Computed values

PbFBr in P4/nmm, (100) surface, 4.1 Å film | PET-MAD-S 1.6 (machine-learned potential) | surface energy σ 0.21 J/m2
SnGe2N4 in Pm, monoclinic | optB86b-vdW (remark: doubtful: it includes the strain energy of another functional's geometry) | ΔE_f 0.07 eV per atom
GaSc3SeTe5 in Pm, monoclinic | PBE+SOC (remark: doubtful: it includes the strain energy of another functional's geometry) | ΔE_f -1.00 eV per atom
CoNiSi2 in P21, (100) surface, 13.4 Å film | MACE-MPA-0 (machine-learned potential) | surface energy σ 1.96 J/m2